[r²SCAN] Ni6AlSi [P4/mmm, no. 123]: formation energy ΔEcp relative to the most competing phases = 3 meV per atom, density of states at the Fermi energy = 0.65 per eV per atom
[r2SCAN+rVV10] Te2SO3 [P2_1, no. 4]: formation energy ΔEcp relative to the most competing phases = 48 meV per atom, density of states at the Fermi energy = 0.09 per eV per atom